DFT results

Ba2IrNbO6 (space group Fm-3m), K on Ba's site
functional: the study of a defect in DD-RSH-CAM (with r2SCAN's lattice and size correction)
EA − E_VBM of the defect (DD-RSH-CAM): 0.70 eV
min(ET − EV, EC − ET) for the deepest defect level in DD-RSH-CAM: 0.70 eV